Calculations on a Ga atom (bonded to 5 O; 2.42 Å from the defect) at an O vacancy (charge +2; the missing O was bonded to 3 Ga; nearest metals Ga at 1.8 Å, Ga at 2.1 Å, Ga at 2.4 Å, Ga at 2.8 Å and Ga at 3.3 Å) in Ga2O3 in the amorphous phase with r²SCAN (remark: such values missed their lab check; a learned potential made the glass; the structure isn't a minimum in HSE06; includes a lasting rearrangement of the glass) yield a quadrupole coupling C_Q of ⁷¹Ga of 19.6 MHz and a field-gradient asymmetry η of 0.23.

With HSE06 on r²SCAN geometries, we obtain for Cl-doped Zn2SnO4 (P4122), 3.12% Cl_O, 1.5×10²¹ cm⁻³ (periodic array of neutral dopants, site beside 3 Zn and 1 Sn, at the undoped r2SCAN lattice, site symmetry 1, no spin-orbit coupling) (remark: not checked against measurements) a Fermi level above the conduction band edge (undoped host with as many electrons in rigid bands) of 1.385 eV and a density of states at the Fermi level (undoped host with as many electrons in rigid bands) of 2.2e+21 per eV per cm³.

With PBEsol on r²SCAN+rVV10 geometries, we obtain for a polar o-phase (Pca21) ZrO2 (001) film with 6 layers of metal ions and vacuum on both sides (polar axis c, with 1 × (F⁻ added on the positive face and H⁺ added on the negative face) per 27 Å² cell) (remark: not checked against measurements; rough, as the bare film leaves this phase) an energy change from the bare film (per pair of charges put on the faces, taking up HF, negative if favorable) of -0.988 eV.

Calculations on a 3-layer stack of α-In2Se3-type Ga2Se3 (fourfold side down) in AbBcA BaAcB AbBcA stacking (sites lettered from the bottom, anions in capitals) with LDA (remark: not checked against measurements; rough, as the gap is nearly or fully closed) yield an electrostatic potential step (vacuum above minus below) of -2196.8 mV and an out-of-plane 2D polarization (positive upward) of -19.451 pC/m.

With optB88-vdW//rev-vdW-DF2, we obtain for the reaction H2* + F* → HF* + H* on Rh(111) precovered with 11.9 F per nm² (1.01 nm² cell) (remark: the same calculation in rev-vdW-DF2 missed its lab check on clean surfaces' barriers; it binds differently on the clean surface) an energy of the transition state less that on the clean surface, both relative to the gas of 1.59 eV.

With r²SCAN, we obtain for a Ga atom (bonded to 4 O; 3.67 Å from the defect) at an O vacancy holding one H (charge +1; as H on metal; the missing O was bonded to 1 Ga and 3 Zn; nearest metals Zn at 1.9 Å, Zn at 1.9 Å, Ga at 2.4 Å, Zn at 3.0 Å and Ga at 3.4 Å) in a-In–Ga–Zn–O with cation ratio In:Ga:Zn = 1:3:2 (remark: not checked against measurements; a learned potential made the glass; without the cell's charged background, about 0.2 eV higher per unit of positive charge; with the core hole its sign may differ) an initial-state Ga 1s binding-energy shift (relative to its element's mean in the defect-free film) of 0.18 eV and an initial-state Ga 1s binding-energy shift (relative to the same atom without the defect) of 0.06 eV.

Calculations on the reaction Si-O + HF → Si-F + H-O of one molecule with one Si-O bond in La2Si2O7 glass (at one 1.66 Å bond picked as typical, with the attacked Si bonded to 4 O, and the leaving O to 2 Si at an angle of 118° to the bond) with rev-vdW-DF2 on r²SCAN+rVV10 geometries (remark: the same calculation in r2SCAN+rVV10 missed its lab check on reaction energies; a learned potential made the glass; other bonds change too; the search is unsure in glasses with a metal; the attacked bond doesn't fully break) yield a reaction energy (from the free gas and the empty glass, negative if favourable) of 0.59 eV.

Calculations on a chlorine atom occupying a selenium lattice site in 2H-WSe2 in P63/mmc (2H polytype, at the measured lattice, charge +1, C3v symmetry, local vibrational mode: the only one) with r²SCAN (remark: may lie within the host's longitudinal optical band) yield a share of the mode's kinetic energy (on the defect's Cl) of 0.20, a share of the mode's kinetic energy (on a W 2.47 Å from the defect's Cl, the highest in share of 3 such) of 0.04, a share of the mode's kinetic energy (on a W 2.47 Å from the defect's Cl, the 2nd highest in share of 3 such) of 0.04 and a share of the mode's kinetic energy (on a W 2.47 Å from the defect's Cl, the 3rd highest in share of 3 such) of 0.04.

Calculations on tetrakis(dimethylamido)hafnium(IV) on the clean TaC(100) surface (coverage 0.78 per nm², intact) with vdW-DF2 yield a shortest bond from adsorbate Hf to surface C of 2.40 Å.

With r²SCAN+rVV10, we obtain for a surface O atom (bonded to Ti, and to Ti of the adsorbate; 0.4 Å above the adsorbate-free surface's top heavy atom) beside the adsorbed product of the step O-TiBr3* + H2O → O-TiBr2(OH)* + HBr (earlier: TiBr4 binds at O-H and loses Br as HBr) on hydroxylated anatase TiO2(001), with 4.7 terminal OH per nm² (coverage 0.78 per nm²) (remark: the real surface's full reconstruction is left out; the product may have lower forms) a bond length O-Ti of 1.85 Å and a bond length O-Ti (to the adsorbate) of 1.80 Å.

Calculations on B trapped at a vacancy of N in WN in Pm-3m (B next to 6 W, including the vacancy's formation, B taken from B2H6 with release of H2, removed N referred to the pure element) with r²SCAN (remark: not checked against measurements; a site further from the vacancy may bind it more) yield a solution energy (without zero-point energy) of 2.95 eV and a solution energy (with zero-point energy) of 2.65 eV.

With r²SCAN+rVV10, we obtain for the reaction O-H* + ZrCp(NMe2)3 → O-Zr(NMe2)3* + CpH (first ligand exchange) on α-cristobalite SiO2(101) surface with 4.9 single silanol groups/nm² (1.63 nm² cell) a highest occupied level of the slab (before the step, relative to vacuum) of -8.31 eV, a lowest unoccupied level of the slab (before the step, relative to vacuum) of -1.60 eV, a change in the cell's outward dipole (at the transition state, from the surface before the step) of 0.50 e Å and a Hirshfeld charge of the reacting H atom (at the transition state) of 0.07 e.

With HSE06 ΔSCF on r²SCAN+rVV10 geometries, we obtain for a surface Ge atom (bonded to 4 Ge, and to Hf of the adsorbate; 1.8 Å below the adsorbate-free surface's top heavy atom) beside the adsorbed product of the step Hf(NMe2)3* → Hf(NMe2)2* + NMe2* (earlier: Hf(NMe2)4 dissociates at its bond to NMe2) on clean Ge(100)-p(2×2) surface with asymmetric dimers (coverage 0.78 per nm²) (remark: its lab check passed, but had no case like this; a 3p hole stands in for the 3d one; the product may have lower forms) a core-level Ge 3d5/2 binding energy (from the vacuum level of the adsorbate-free surface, calibrated to one measured line) of 33.96 eV and a core-level Ge 3d5/2 binding-energy shift (relative to the substrate's own line) of 0.14 eV.

Calculations on interstitial H near the interface of amorphous Y2O3 on amorphous SiO2 (3.9 Å into the amorphous SiO2 from interface 1, bonded to 1 O at charge +1, bonded to 1 Si at charge -1) with HSE06 (remark: one site in one model) yield a net spin moment (charge state +1) of 0.00 μB, a length of the H atom's shortest bond, to O (charge state +1) of 1.009 Å and an intrinsic atomic orbital (IAO) charge of the H atom (charge state +1) of 0.43 e.

Calculations on an ordered monolayer of the alkyne C8H6 (R-C≡CH → RCC* + ½ H2, R = phenyl) on bare (111)-oriented nickel surface (4.81 molecules per nm², 2 per cell) with r²SCAN+rVV10 on rev-vdW-DF2 geometries (remark: not checked against measurements) yield a reaction energy per molecule (from the uncoated surface and the gas, negative if favourable) of -2.29 eV and a work function of the uncoated surface of 5.02 eV.

With HSE06 ΔSCF, we obtain for an added O atom (bonded to 2 Si at 1.59 to 1.66 Å with an angle of 124°; 0.8 Å into the amorphous SiO2 from the interface) at interstitial O (charge -2; 0.8 Å into the amorphous SiO2 from the interface) in a stack of Si3N4 with an overlayer of SiO2 (remark: atoms' shifts narrowly missed their lab check; one small model of the interface; atoms move off their sites) a core-level O 1s binding-energy shift (relative to the mean line inside the amorphous SiO2 without the defect) of -2.43 eV.

Calculations on a nitrogen atom occupying an oxygen lattice site in tetragonal GeO2 (net spin 0 μB at charge +5 and 1 μB at charge +4, in a metastable form at charge +4) with HISS (remark: it has rearranged away from the named sites; the same atoms are lower as another defect; an unsure charge correction; such values missed their lab check) yield a relaxation energy (charge +5, from the geometry of charge +4) of 1.71 eV, a Huang Rhys factor (charge +5, from the geometry of charge +4) of 40, an effective phonon energy (charge +5, along the +5/+4 configuration coordinate) of 38 meV, an effective phonon energy (charge +4, along the +5/+4 configuration coordinate) of 43 meV and an emission width at 0 K (hole capture at charge +4) of 0.67 eV.

With HSE06, we obtain for the molybdenum interstitial in ordered Mg0.75Cd0.25Te in P-43m (an ordered alloy) (remark: a lower state may be missing; a further charge may be stable; this method missed its lab check) a highest stable charge of 3 e and a lowest stable charge of 0.00 e.

Calculations on the Si-terminated PtSi(011) surface covered by a layer of O atoms (axes b < a < c, 5.1 O atoms/nm²) with BEEF-vdW on rescaled rev-vdW-DF2 geometries (remark: the same calculation in rev-vdW-DF2 missed its lab check on pure metals; the layer reconstructs the surface, and other reconstructions may be lower) yield a mean adsorption energy per O atom (O taken from gaseous H2O minus H2, negative if exothermic) of -1.07 eV.

Calculations on a Ga atom (bonded to 5 O; 3.46 Å from the defect) at interstitial H (charge +1; as a hydroxyl; nearest metals In at 2.6 Å, In at 2.7 Å, In at 2.7 Å, Ga at 2.8 Å and In at 3.0 Å) in a-In–Ga–Zn–O with cation ratio In:Ga:Zn = 3:2:1 with HSE06 on r²SCAN geometries (remark: such values missed their lab check; a learned potential made the glass) yield a quadrupole coupling C_Q of ⁷¹Ga of 19.8 MHz.

Calculations on an O atom (bonded to 3 In and 1 Zn; to 2 In and 1 Zn without the defect; 2.91 Å from the defect) at an O vacancy holding two H (charge 0; as two H on metals; the missing O was bonded to 4 In; nearest metals In at 1.7 Å, In at 2.4 Å, In at 2.4 Å, In at 2.8 Å and Zn at 3.7 Å) in amorphous ternary oxide containing indium and zinc in a mole ratio of 2 to 1 with HSE06 on r²SCAN geometries (remark: such values missed their lab check; a learned potential made the glass; includes a lasting rearrangement of the glass) yield a quadrupole coupling C_Q of ¹⁷O of -2.34 MHz.

With r²SCAN+rVV10 on r²SCAN geometries, we obtain for an added In atom in a-Zn2SiO4 (Fermi level at mid-gap) (remark: not checked against measurements; a learned potential made the glass) a most stable charge state of 3 e.

Calculations on Sc diffusion in bulk hcp Ru with r²SCAN (remark: this method missed its lab check) yield an energy of the substitutional Sc above the most stable state of Sc there of 0.00 eV and an energy of the pair of substitutional Sc and a vacancy on Ru sites above the most stable state of Sc there of 2.48 eV.

Calculations on Si on Ga's site with added H near the interface of pseudomorphic Al0.25Ga0.75N on GaN(0001) (4.2 Å into the Al0.25Ga0.75N from interface 1, the Ga face, (0001), of GaN against Al0.25Ga0.75N) with HISS (remark: one site in one model; a metastable level in HSE06; the passivant doesn't stay bonded at the defect; its depth differs with its charge; the same calculation in HSE06 missed its lab check) yield a transition level above valence band of GaN (+2/+1) of 3.97 eV.

Calculations on the reaction of H3PO4 with Ga(OH)F(H2O)–OGa(OH)2(H2O) (model compound for Ga2O3) that cleaves the Ga–O linkage in aqueous solution (3 further explicit waters, etchant at 1 mol/L, a path on which the metal first binds the new group) with ωB97M-V/SMD//B3LYP-D4 (remark: this method missed its lab check; the metal has fewer neighbors than in many solids, so may react far more easily than its film; the metal may hold too few waters; ωB97M-V's barriers on metals are below measured ones; forms with a further bridge, which can be much lower, were left out) yield a Gibbs energy barrier at 25 °C (largest rise from the reactants or any minimum reached first) of 57.3 kJ/mol and a log10 of the Eyring rate per bond in s⁻¹ (25 °C, 1 mol/L of etchant) of 2.7.

Calculations on Ba on Hf's site next to Sn on Hf's site in monoclinic HfO2 in P21/c (charge -1, spin 1/2, about C1 symmetry, nucleus: O with 1 Sn at 1.99 Å, 1 O at 2.04 Å, 2 Hf at 2.08 to 2.85 Å and 1 Ba at 2.48 Å, 2.04 Å from the atom with the most spin) with HSE06 yield an isotropic ¹⁷O hyperfine coupling a of -72.0 MHz, an axial ¹⁷O hyperfine coupling b (A∥ = a + 2b) of -71.6 MHz, a quadrupole coupling eQVzz/h of ¹⁷O of 5.92 MHz, a field-gradient asymmetry η of 0.56, a net spin on the atom (in its Voronoi cell) of 0.424 electrons and a net s spin on the atom (in its PAW sphere) of 0.012 electrons.

Calculations on Cu in solid solution in TaN in P-62m (rich limits set by the pure elements or spontaneous vacancies, ignoring other compounds) with PBEsol on r²SCAN geometries (remark: not checked against measurements; may not be converged with the cell's size; this route is in doubt) yield an equilibrium activation energy of diffusion as an interstitial, from its most stable site (Ta-rich) of 5.60 eV and an equilibrium activation energy of diffusion as an interstitial, from its most stable site (N-rich) of 8.29 eV.

With r²SCAN, we obtain for an O atom (bonded to 2 In and 1 Zn; 3.15 Å from the defect) at interstitial H (charge -1; as a hydroxyl; nearest metals Zn at 2.5 Å, In at 2.7 Å, In at 2.8 Å, In at 3.0 Å and Zn at 3.1 Å) in amorphous In-Ga-Zn oxide (In:Ga:Zn = 2:1:2) (remark: not checked against measurements; a learned potential made the glass; metals trap two of the electrons, and in HSE06 such forms are almost never as stable as charge +1; includes a lasting rearrangement of the glass; without the cell's charged background, about 0.2 eV higher per unit of positive charge; with the core hole its sign may differ) an initial-state O 1s binding-energy shift (relative to its element's mean in the defect-free film) of -0.47 eV and an initial-state O 1s binding-energy shift (relative to the same atom without the defect) of -0.25 eV.

With r²SCAN, we obtain for C diffusion along the coincidence interface of Ru(0001) with Ti-terminated TiN(111) (matched at 16:13 surface cells, rotated by 13.9°, TiN strained by 0.3% and 0.3%) (remark: this method missed its lab check; an idealized interface) an energy of the substitutional C above the most stable state of C there of 1.71 eV and an energy of the interstitial C above the most stable state of C there of 0.00 eV.

With r²SCAN, we obtain for an O atom (bonded to 3 Ga at 1.87 to 1.99 Å) in amorphous In-Ga-Zn oxide (In:Ga:Zn = 1:4:1) (defect-free, quenched sample 3) (remark: such values missed their lab check; a learned potential made the glass) a quadrupole coupling C_Q of ¹⁷O of 6.14 MHz and a field-gradient asymmetry η of 0.27.

With PBEsol on HSE06 geometries, we obtain for a boron atom occupying a carbon lattice site adjacent to a beryllium atom occupying a silicon lattice site in 4H-SiC (4H polytype, charge 0, spin 1/2, on the hexagonal site of Si and the quasi-cubic site of C, about Cs symmetry, nucleus: C with 1 Be at 1.82 Å and 3 Si at 1.86 to 1.88 Å, 3.19 Å from the atom with the most spin, mean of 2 alike) (remark: this charge is never the stable one; probably depends on the cell's size) an isotropic ¹³C hyperfine coupling a of 5.95 MHz, an axial ¹³C hyperfine coupling b (A∥ = a + 2b) of 5.93 MHz and a net spin on the atom (in its Voronoi cell) of 0.057 electrons.

With RPBE//rev-vdW-DF2, we obtain for the reaction Ti(CH3)(NH3)Cp2* → Ti(CH3)Cp2* + NH3* on N/Ti-terminated TiN(100) an activation barrier from the adsorbed reactant of 0.44 eV.